DFT results

hexagonal YCo3Sn2 (P6/mmm), Sn-119 Mossbauer data | r²SCAN | chemical isomer shift of tin relative to SnO2 or CaSnO3: 1.55 mm/s | QS(Sn): 1.17 mm/s | principal EFG component Vzz at the Sn site: -14.2 ×10²¹ V/m² | Sn-site field-gradient asymmetry parameter: 0.00
Mn2FePt8 (C2/m) | r²SCAN | intraband plasma frequency: 2.79 eV | rms Fermi velocity ⟨v_F²⟩^(1/2): 2.37 ×10⁵ m/s | ρ0λ product: 18.2 ×10⁻¹⁶ Ω m² | minimum plasma frequency: 2.67 eV | maximum plasma frequency: 2.86 eV | ρλ product along the best axis: 16.4 ×10⁻¹⁶ Ω m²